Relaxed structures from a DFT study of an O vacancy near the interface of amorphous La2O3 on amorphous SiO2

They can include metastable forms and reference structures, such as a clean host or a free molecule. Learned potentials proposed many of the starting structures, and made any amorphous part.

A periodic cell (La72O247Si70, charge +2), relaxed in HSE06:
389
Lattice="11 11 0 -11 11 0 0 0 26.0342" pbc="T T T"
Si 1.359 3.934 0.005
Si -2.27 10.924 0.029
La 4.945 10.461 0.105
La -6.067 10.261 0.182
Si 1.333 14.868 0.171
O -5.251 7.968 0.296
O 5.553 8.098 0.277
O 0.982 8.153 0.381
O 1.142 19.179 0.395
La 1.336 11.786 0.545
La -9.649 11.954 0.481
O 7.459 10.741 0.581
La -2.179 14.18 0.616
O 2.756 3.34 0.696
La -2.253 2.98 0.788
O -3.676 10.833 0.806
O 10.006 11.417 0.816
La -0.753 17.651 0.818
O 0.138 3.388 0.895
La -0.545 6.331 0.948
O 2.754 14.513 0.922
O -1.12 11.515 0.973
O 3.065 10.46 1.136
O -7.933 10.656 1.093
O 0.144 14.206 1.068
La 2.952 7.111 1.389
La 2.74 17.64 1.377
O 6.189 14.257 1.536
O -2.23 16.197 1.996
O -2.105 4.933 2.27
La 7.259 8.818 2.396
O 5.464 10.469 2.436
La -3.728 8.78 2.474
O -5.706 10.224 2.537
O -3.349 13.79 2.454
O -1.372 19.356 2.512
O 1.137 6.007 2.593
O -1.411 8.24 2.623
O 0.693 16.91 2.585
O 8.736 13.013 2.842
La -4.407 5.203 2.857
O 4.207 5.762 2.861
O -9.656 11.959 2.948
O 4.224 16.602 2.916
O 1.33 11.745 2.99
La -4.429 15.964 3.128
La 2.827 3.968 3.286
La -0.824 10.697 3.328
La 10.069 10.984 3.293
O 2.65 19.015 3.324
O 2.844 8.293 3.4
La -8.105 10.304 3.441
La -4.656 12.183 3.425
La 3.001 14.634 3.425
La 3.26 10.596 3.526
La 6.556 12.341 3.506
O -6.06 14.048 3.652
La -0.892 15.04 3.81
O 6.445 7.404 4.011
O -4.515 7.372 4.085
O 4.305 13.011 4.087
O 7.921 10.204 4.166
O -3.1 10.264 4.226
La 0.309 18.532 4.157
La -1.366 3.766 4.314
La 0.239 7.357 4.267
O -3.884 3.971 4.597
O -1.05 12.691 4.664
O 0.641 20.828 4.715
O 1.171 14.51 4.817
O 1.107 3.571 4.868
La -6.894 7.012 4.939
La 4.067 7.101 4.942
O 0.214 9.584 4.965
O -0.917 1.525 5.161
O -3.642 15.529 5.174
O -0.684 16.644 5.395
O 3.621 4.862 5.573
O 3.726 15.795 5.566
O -0.887 5.707 5.666
O -4.744 12.379 5.696
La 1.243 1.492 5.773
O -7.884 10.865 5.829
La 1.083 12.407 5.832
O 6.551 12.352 5.813
La 7.316 8.598 5.967
O 2.823 10.744 5.986
O 1.851 7.267 6.072
La -3.602 8.591 6.098
O 1.919 18.304 6.067
La 5.501 14.384 6.228
La -5.542 14.532 6.212
La -2.522 12.085 6.356
La 1.494 16.046 6.74
La 1.502 5.053 6.807
O -5.757 8.233 6.788
O 5.178 8.254 6.776
La 8.582 11.979 6.822
La 1.458 20.409 6.973
La 1.347 9.316 7.08
La -2.285 16.372 7.226
O -0.433 11.172 7.506
O -2.34 18.645 7.535
O -2.263 3.199 7.584
O -3.595 10.394 7.584
O 10.501 10.563 7.609
La -6.102 10.663 7.602
O -2.352 13.986 7.638
O 7.351 10.19 7.687
O 1.454 13.745 7.702
O 1.38 2.721 7.783
La -2.153 5.661 7.769
O -2.163 7.97 7.774
La 4.898 10.48 7.817
O -4.692 5.008 8.036
O -4.719 15.91 8.105
O -5.994 13.046 8.251
O 5.06 13.046 8.291
O -0.169 16.172 8.431
O -0.032 5.327 8.635
O -8.169 10.115 8.601
O 2.833 9.813 8.675
O 2.957 5.369 8.843
O 2.895 16.385 8.779
La -6.183 6.797 9.043
La 4.904 6.759 9.088
La 9.233 9.323 9.067
La -1.692 9.913 9.117
La -0.482 13.899 9.222
La -0.472 3.033 9.347
La 3.131 13.905 9.342
La -3.994 13.964 9.336
La 6.996 14.079 9.302
La -7.856 13.897 9.391
O -5.838 9.149 9.796
O 5.261 9.081 9.777
O 8.834 12.474 9.901
O -2.056 12.271 10.025
O -2.37 4.591 10.15
O -2.364 15.305 10.294
La 1.118 17.075 10.353
O -0.066 19.26 10.429
La 1.27 6.122 10.468
O 0.263 8.674 10.495
O 1.158 14.702 10.706
O 1.217 3.721 10.772
La -8.004 9.875 10.838
La 2.748 9.797 10.903
O 2.582 12.203 10.863
O -8.319 12.229 10.958
O 3.177 18.253 11.04
O -4.879 6.569 11.072
O 6.173 6.565 11.135
O 3.263 7.255 11.145
O 8.477 9.765 11.333
O -2.481 9.784 11.359
O -6.804 14.765 11.521
O 4.171 14.795 11.46
O -4.493 13.297 11.602
O 6.52 13.399 11.556
La -4.591 8.84 11.66
La 6.351 8.843 11.728
La 8.529 12.111 12.084
La -2.985 5.365 12.158
La -2.426 12.169 12.21
La -2.915 16.328 12.16
O -6.102 10.527 12.433
O 4.77 10.507 12.423
Si -5.602 14.124 12.424
Si 5.368 14.171 12.379
La 1.996 13.6 12.547
La 2.03 2.592 12.617
O -0.294 6.285 12.588
La -0.712 8.766 12.608
O -0.338 17.216 12.648
La -0.746 19.7 12.61
La 4.218 17.1 12.736
La 4.304 6.057 12.812
O 0.01 1.474 12.91
O -9.45 9.646 12.963
O 1.499 9.732 13.073
O 0.034 12.512 13.066
O -2.202 3.348 13.192
O 1.958 5.052 13.223
O -4.971 15.403 13.172
O 5.967 15.451 13.152
O 1.954 16.031 13.228
O -2.809 7.583 13.336
O 4.579 13.081 13.339
O -2.205 14.345 13.311
O -6.39 13.066 13.424
O -2.786 18.615 13.417
Si -6.267 11.453 13.721
Si 4.686 11.477 13.684
Si 0.567 5.634 13.803
O -5.312 7.679 13.832
Si 0.569 16.595 13.842
O 5.715 7.645 13.918
O 9.477 10.704 13.882
O -1.489 10.711 13.965
Si -0.423 0.786 14.327
Si -8.985 10.157 14.41
O -7.716 11.181 14.399
Si 2.013 10.222 14.508
O 3.271 11.256 14.453
Si -0.412 11.799 14.463
O -0.311 4.52 14.612
Si -3.875 7.716 14.565
Si 7.152 7.742 14.645
O 6.03 11.313 14.599
Si -1.579 3.479 14.665
O -4.977 11.285 14.706
O -0.255 15.468 14.687
Si -1.56 14.484 14.771
O 0.933 6.847 14.879
O 0.928 17.809 14.919
O -10.17 11.059 15.093
O -1.043 2.038 15.206
O 0.835 11.081 15.248
O -8.521 8.876 15.301
O 2.519 8.909 15.323
O -1.077 13.03 15.339
O 3.515 6.383 15.407
O -3.642 9.111 15.369
O 7.311 9.164 15.425
O 3.5 17.344 15.424
O -3.601 6.536 15.648
O -2.751 4.054 15.663
Si 2.208 7.383 15.707
Si 2.206 18.355 15.738
O -2.703 15.122 15.756
O -3.535 17.612 15.776
Si -4.282 10.47 15.928
Si 6.646 10.544 15.893
O 5.604 15.745 16.179
O -5.35 15.828 16.21
Si -3.791 5.099 16.34
Si -3.745 16.159 16.429
Si 4.232 5.477 16.605
O -3.153 11.385 16.646
O 7.741 11.467 16.645
Si 4.204 16.415 16.614
O 5.418 10.288 16.915
O 3.12 4.354 16.959
O -5.429 10.129 17.01
O 3.077 15.323 17.024
O 2.036 7.368 17.315
O 2.075 18.361 17.354
O 0.909 3.006 17.641
O 0.892 13.973 17.827
O -3.456 5.141 17.939
O 4.434 6.486 17.853
O 4.46 17.425 17.854
O -1.153 1.4 18.004
Si -2.711 12.14 17.997
Si 8.246 12.163 18.004
O -3.441 16.136 18.04
Si 2.334 3.576 18.133
O -1.115 12.353 18.162
O -3.463 13.565 18.165
Si 2.34 14.551 18.24
O 7.504 13.578 18.268
Si 3.266 7.499 18.372
Si 3.31 18.431 18.417
O 3.833 8.981 18.507
Si -5.816 9.853 18.54
Si 5.133 9.919 18.451
O -7.701 13.35 18.543
Si -0.301 2.611 18.647
O -7.109 8.91 18.573
O 3.332 13.348 18.646
O -1.293 3.872 18.875
Si -2.913 3.957 18.899
Si -0.293 13.564 18.857
Si -2.952 14.889 18.951
O 6.444 9.157 19.067
O -1.338 14.79 19.097
O -6.207 11.255 19.247
O -4.564 9.154 19.332
O -3.163 11.309 19.287
O 4.81 11.259 19.302
O 7.917 11.271 19.297
O 1.952 4.546 19.387
O 1.985 15.512 19.501
Si -7.296 12.327 19.715
O 2.751 7.016 19.798
Si 3.736 12.331 19.829
O 2.831 17.932 19.85
Si 7.568 9.878 19.989
O 0.331 2.188 20.082
Si -3.41 9.983 20.118
O 8.97 9.097 20.253
O -8.601 11.563 20.271
O 0.349 13.159 20.298
O -3.383 4.118 20.44
O -1.989 9.249 20.375
O 2.428 11.551 20.373
Si 2.479 5.598 20.489
O -3.593 14.93 20.453
Si 2.512 16.553 20.608
O -6.645 13.253 20.888
O -0.028 21.774 20.94
Si 0.995 1.003 20.95
O 3.886 4.95 20.981
O 4.374 13.233 21.019
Si 1.099 12.018 21.179
O 3.855 15.888 21.206
O 0.288 8.218 21.28
O 0.045 10.812 21.297
O 0.295 19.203 21.273
Si -0.786 20.398 21.269
Si -0.763 9.432 21.437
O 6.814 10.165 21.384
O -4.055 10.448 21.525
O 1.505 5.955 21.743
Si -6.727 14.601 21.741
O 1.482 16.958 21.804
Si 4.397 14.563 21.929
Si -3.532 3.859 22.022
Si -3.725 14.836 22.048
O 2.853 19.114 22.243
Si 1.334 7.497 22.282
O 2.847 8.133 22.256
Si 1.331 18.509 22.307
O 1.358 1.542 22.437
O 5.892 14.859 22.428
O 8.058 13.414 22.508
O -5.314 14.839 22.499
O 1.627 12.555 22.62
O -3.154 13.461 22.712
O -1.434 20.563 22.733
O -3.05 16.103 22.75
O -2.829 5.05 22.851
O -1.447 9.426 22.893
O -6.25 9.728 22.933
Si 6.314 10.124 22.883
Si -4.722 10.212 22.936
O 3.204 3.421 22.959
O 4.766 9.716 23.115
O 3.505 14.325 23.272
Si -7.092 8.423 23.399
Si 3.866 8.406 23.459
Si 2.206 2.237 23.605
O 6.406 11.585 23.566
O 7.201 9.076 23.737
O 4.888 7.208 23.801
O -6.032 7.273 23.783
O 0.835 7.752 23.797
O -3.875 9.155 23.811
O -4.772 11.608 23.777
O -1.933 18.197 23.8
O 0.883 18.821 23.828
Si 7.604 12.657 23.881
Si 2.463 13.188 23.861
Si -2.207 19.771 23.878
Si -2.311 8.786 24.064
Si -3.642 12.741 24.083
O -2.134 7.206 24.187
Si -2.681 16.802 24.16
Si -2.721 5.691 24.332
O 1.22 3.064 24.605
O 8.825 11.829 24.574
O -7.769 12.475 24.574
O 3.039 8.7 24.834
O -7.859 8.768 24.802
O -2.377 12.021 24.811
O 1.349 13.919 24.821
O 0.922 10.309 24.851
O -9.992 10.361 24.852
O 3.387 12.348 24.889
O -4.211 5.825 25
Si 1.341 8.797 24.993
O 7.046 13.692 24.954
O -4.013 17.206 25
Si 1.445 19.862 25.011
O -4.277 13.77 25.149
O -1.766 15.962 25.137
La -6.487 14.549 25.153
Si -5.51 6.779 25.26
Si 5.532 6.854 25.276
O -1.792 4.939 25.368
O 9.239 9.275 25.352
O -1.917 9.438 25.488
La 4.938 14.48 25.729
O 1.46 5.499 25.86
O 4.624 5.677 25.906
Si 8.885 10.804 25.881
O 1.191 16.421 25.934
O 4.418 16.741 25.859

A periodic cell (La72O247Si70, charge +1, net moment 1 μB), relaxed in HSE06:
389
Lattice="11 11 0 -11 11 0 0 0 26.0342" pbc="T T T"
La 5.006 10.437 0.045
O 1.332 16.458 0.002
O 4.881 5.556 0.146
Si 1.293 3.94 0.16
La -5.969 10.423 0.18
Si 1.425 14.892 0.225
O -5.158 8.053 0.296
O 0.896 8.235 0.326
O 0.95 19.228 0.296
O 5.622 8.064 0.365
O 7.475 10.718 0.517
La 1.423 11.772 0.466
La -9.608 11.856 0.453
La -2.354 3.042 0.734
O -3.517 10.794 0.716
La -2.096 14.016 0.678
O 2.719 3.397 0.809
O 10.007 11.417 0.773
O -0.959 11.462 0.781
La -0.759 6.555 0.89
O 2.836 14.428 0.937
La -0.766 17.596 0.865
O -7.914 10.447 1.048
O 3.121 10.367 1.049
O 0.087 3.354 1.065
O 0.211 14.25 1.099
La 2.722 7.066 1.407
O 6.143 14.35 1.403
La 2.708 18.003 1.383
O -2.289 16.012 2.014
O -2.249 5.056 2.128
O 5.466 10.682 2.41
La 7.317 9.122 2.534
O -5.598 10.456 2.513
O -1.472 19.352 2.539
O 0.712 6.098 2.585
O -1.449 8.378 2.591
La -3.699 8.98 2.568
La -4.579 16.587 2.606
O 0.647 17.082 2.598
La -4.546 5.476 2.664
O -2.409 13.156 2.742
O -9.682 11.798 2.831
O 8.645 13.136 2.832
O 4.112 5.971 2.891
O 1.327 11.649 2.852
O 4.154 17.014 2.911
La 3.307 3.79 3.334
La -0.887 11.042 3.263
La 10.13 11.124 3.259
O 2.56 8.285 3.397
La -7.822 10.528 3.426
La 3.275 10.554 3.411
La 6.41 12.722 3.447
La 3.297 14.893 3.413
O 2.521 19.261 3.391
La -4.521 12.486 3.482
La -0.703 3.972 3.782
O -5.175 14.845 3.755
La -0.747 15.001 3.803
O 6.464 7.489 4.001
O -4.507 7.492 4.134
O 5.857 14.987 4.113
La 0.233 18.639 4.234
La 0.216 7.599 4.264
O -3.1 10.418 4.332
O 3.823 12.863 4.298
O 7.964 10.355 4.376
O -7.173 12.835 4.415
O 1.449 3.675 4.674
O 1.407 14.714 4.681
O -0.593 1.816 4.931
O -0.605 12.805 4.874
La 4.008 7.244 4.989
La -6.972 7.291 5.005
O 0.257 20.916 4.989
O 0.045 9.824 5.085
O -0.765 5.585 5.511
La 1.606 12.548 5.547
O -0.837 16.597 5.493
O 3.741 5.059 5.61
La -9.389 12.529 5.565
O -4.138 12.952 5.641
O 6.743 12.898 5.687
O 3.695 16.11 5.653
O -7.844 10.339 5.956
O 3.035 10.493 5.97
O 1.823 7.348 6.126
La 7.478 8.569 6.113
O 1.789 18.369 6.134
La -3.517 8.579 6.166
La 8.717 12.032 6.34
La -5.625 14.524 6.254
La -2.204 12.011 6.361
La 5.348 14.566 6.353
La 1.578 5.065 6.719
La 1.56 16.097 6.733
O 5.334 8.171 6.854
O -5.648 8.143 6.951
La 1.317 9.453 7.089
La 1.319 20.469 7.077
O 7.47 10.367 7.543
O 1.728 2.685 7.582
O -3.517 10.395 7.578
O 1.741 13.711 7.572
O -2.052 3.003 7.687
O -2.011 13.989 7.687
La -2.034 16.509 7.741
O -2.065 18.873 7.74
La -2.02 5.506 7.767
O -2.078 7.87 7.809
La -6.152 10.412 7.793
La 4.889 10.411 7.813
O -0.337 11.235 7.903
O 10.607 11.21 7.877
O -4.544 15.878 7.879
O -4.579 4.897 7.973
O -5.883 12.982 8.215
O 5.112 12.944 8.309
O 0.061 5.143 8.565
O 0.043 16.155 8.571
O 2.864 9.778 8.708
O -8.231 10.062 8.704
O 3.046 5.262 8.844
O 3.035 16.294 8.834
La -0.23 2.487 9.044
La -6.078 6.712 9.065
La 4.925 6.745 9.058
La -0.205 13.521 9.074
La -1.687 9.842 9.224
La 9.28 9.797 9.19
La -3.808 13.871 9.21
La 7.186 13.864 9.25
La -7.721 13.8 9.376
La 3.268 13.85 9.38
O 5.389 9.018 9.702
O -5.842 9.069 9.788
O -2.502 4.627 10.096
O -2.01 12.347 10.116
O 8.971 12.337 10.104
O -2.528 15.626 10.087
La 1.293 5.835 10.428
La 1.238 16.924 10.435
O 0.156 19.708 10.531
O 0.186 8.877 10.574
O 1.228 3.538 10.664
O 1.214 14.61 10.693
O 2.534 12.151 10.85
La -8.259 9.738 10.907
La 2.59 9.738 10.918
O -8.348 12.142 10.933
O -4.89 6.565 11.137
O 6.098 6.552 11.136
O 3.201 7.222 11.097
O 3.184 18.201 11.12
O -2.557 9.817 11.435
O 8.458 9.801 11.427
O -4.466 13.381 11.512
O 6.538 13.368 11.539
O -6.841 14.759 11.514
O 4.168 14.762 11.507
La -4.665 8.841 11.711
La 6.338 8.844 11.713
La -2.966 5.346 12.106
La -2.975 16.342 12.105
La 8.552 12.139 12.265
La -2.451 12.163 12.268
O 4.723 10.457 12.417
Si -5.602 14.135 12.375
Si 5.397 14.134 12.381
O -6.215 10.464 12.467
La 2.011 13.55 12.548
La 2.031 2.525 12.566
O -0.358 6.254 12.573
O -0.335 17.242 12.6
La -0.727 19.743 12.645
La -0.753 8.764 12.679
La 4.267 6.062 12.77
La 4.256 17.057 12.786
O 0.036 1.467 13.05
O 1.899 5.022 13.123
O -9.487 9.707 13.107
O 1.471 9.706 13.144
O 0.037 12.487 13.077
O -2.184 3.364 13.246
O -4.999 15.405 13.158
O 5.997 15.403 13.164
O 1.92 16.015 13.182
O 4.605 13.031 13.332
O -2.191 14.372 13.277
O -2.839 7.597 13.371
O -6.362 13.037 13.356
O -2.827 18.585 13.378
Si -6.287 11.439 13.72
Si 4.689 11.429 13.677
Si 0.541 5.62 13.767
Si 0.555 16.616 13.805
O 5.674 7.645 13.904
O -5.339 7.68 13.893
O -1.481 10.707 14.031
O 9.52 10.692 14.022
Si -0.396 0.791 14.468
Si -8.973 10.205 14.536
O -7.703 11.231 14.491
O 3.292 11.224 14.483
Si -0.397 11.805 14.49
Si -3.893 7.727 14.604
Si 7.12 7.715 14.613
Si 2.016 10.211 14.56
O 6.059 11.266 14.566
Si -1.565 3.501 14.718
O -0.291 4.53 14.653
O -4.95 11.283 14.653
Si -1.564 14.508 14.747
O -0.284 15.525 14.681
O 0.947 6.848 14.818
O 0.944 17.846 14.861
O -1.064 2.058 15.295
O -10.141 11.097 15.262
O 0.856 11.109 15.29
O -1.066 13.063 15.325
O 3.49 6.335 15.395
O -8.488 8.895 15.375
O 2.512 8.895 15.38
O -3.672 9.12 15.424
O 7.307 9.12 15.42
O 3.487 17.331 15.407
O -2.74 4.085 15.699
O -3.607 6.563 15.7
Si 2.198 7.353 15.7
O -2.726 15.098 15.738
O -3.575 17.578 15.736
Si 2.205 18.358 15.726
Si -4.298 10.505 15.927
Si 6.65 10.504 15.882
O 5.602 15.747 16.159
O -5.373 15.776 16.193
Si -3.8 5.115 16.358
Si -3.773 16.134 16.403
Si 4.205 5.415 16.588
O -3.173 11.424 16.647
Si 4.199 16.405 16.594
O 7.74 11.41 16.666
O 3.101 4.282 16.937
O 5.396 10.272 16.88
O -5.479 10.247 16.999
O 3.084 15.296 16.986
O 2.016 7.301 17.31
O 2.055 18.317 17.341
O 0.896 2.94 17.671
O 4.408 6.416 17.843
O 0.873 13.984 17.784
O 4.452 17.415 17.832
O -3.491 5.139 17.961
Si 8.219 12.135 18.022
Si -2.738 12.162 18.011
O -3.46 16.148 18.011
O -1.176 1.35 18.077
Si 2.324 3.53 18.137
O -1.141 12.374 18.158
O -3.49 13.584 18.198
O 7.486 13.565 18.215
Si 2.328 14.54 18.2
Si 3.254 7.442 18.36
Si 5.116 9.886 18.415
Si 3.305 18.431 18.383
O -7.12 8.914 18.502
O 3.834 8.923 18.466
Si -5.842 9.88 18.518
O -7.704 13.327 18.593
O 3.295 13.319 18.613
Si -0.322 2.582 18.683
Si -0.309 13.591 18.826
O -1.318 3.849 18.862
Si -2.939 3.93 18.881
Si -2.963 14.924 18.948
O 6.448 9.141 19.009
O -1.346 14.825 19.06
O -4.565 9.154 19.243
O -6.25 11.228 19.32
O 4.763 11.215 19.274
O -3.186 11.32 19.297
O 7.826 11.293 19.335
O 1.944 4.535 19.36
O 1.988 15.527 19.442
O 2.756 6.984 19.8
Si -7.325 12.317 19.789
Si 3.706 12.307 19.799
O 2.844 17.953 19.826
Si 7.552 9.851 19.966
O 0.304 2.22 20.136
Si -3.42 9.954 20.074
O 8.997 9.134 20.184
O -1.978 9.236 20.29
O -8.645 11.573 20.34
O 0.348 13.199 20.262
O -3.43 4.055 20.415
O 2.399 11.551 20.373
Si 2.45 5.566 20.487
O -3.575 15.015 20.453
Si 2.517 16.56 20.556
Si 0.969 1.052 21.034
O 3.829 4.915 21.036
O -6.697 13.239 20.973
O 4.36 13.222 20.972
O -0.068 21.833 21.027
O 3.867 15.888 21.13
O 0.362 8.269 21.223
O -0.004 10.851 21.237
Si 1.064 12.046 21.156
O 0.351 19.254 21.172
Si -0.776 20.409 21.236
Si -0.751 9.434 21.357
O 6.782 10.012 21.373
O -4.097 10.337 21.488
O 1.42 5.929 21.694
O 1.482 16.97 21.741
Si -6.745 14.594 21.829
Si 4.369 14.558 21.872
Si -3.576 3.79 21.993
Si -3.711 14.837 22.046
Si 1.352 18.53 22.228
O 2.89 19.099 22.229
Si 1.331 7.471 22.252
O 2.9 7.961 22.297
O 5.853 14.828 22.415
O 1.349 1.634 22.5
O 7.989 13.329 22.452
O -5.293 14.832 22.494
O 1.563 12.601 22.599
O -3.113 13.427 22.602
O -1.457 20.462 22.688
O -2.862 4.973 22.814
O -1.459 9.387 22.794
O -3.036 16.064 22.819
Si 6.328 9.971 22.887
Si -4.724 10.191 22.932
O -6.26 9.729 23.027
O 3.228 3.444 23.086
O 4.798 9.531 23.178
O 3.447 14.366 23.194
Si -7.108 8.404 23.441
Si 3.886 8.227 23.532
O 6.411 11.444 23.547
Si 2.191 2.293 23.706
O 7.228 8.931 23.727
O -4.729 11.619 23.716
O 0.845 18.832 23.726
O -6.043 7.261 23.832
O 0.8 7.747 23.751
O -3.856 9.147 23.799
Si 7.569 12.573 23.837
Si 2.435 13.223 23.823
O -1.844 18.114 23.844
Si -2.17 19.677 23.874
O 4.876 7.024 23.964
Si -2.295 8.737 23.975
Si -3.544 12.714 24.001
O -2.145 7.153 24.056
Si -2.605 16.728 24.228
Si -2.737 5.654 24.273
O 8.83 11.8 24.513
O 1.188 3.063 24.74
O 1.032 10.327 24.706
O -9.998 10.381 24.729
O -2.288 11.918 24.658
O -7.798 12.47 24.652
O -7.937 8.69 24.812
O 3.399 12.364 24.795
O 1.388 13.977 24.833
O 3.021 8.56 24.865
Si 1.335 8.802 24.931
O 6.98 13.607 24.892
Si 1.369 19.866 24.922
O -4.209 5.831 24.981
O -4.105 13.769 25.071
O -3.888 17.221 25.108
O -1.682 15.878 25.186
O -1.794 4.915 25.3
Si -5.471 6.833 25.316
O -1.728 20.265 25.311
Si 5.624 6.78 25.415
O -1.806 9.342 25.387
La -6.386 14.402 25.361
La 4.904 14.552 25.611
Si 8.909 10.79 25.827
Si -2.14 10.848 25.933
O 1.344 5.511 25.983
O 4.493 16.826 26.022
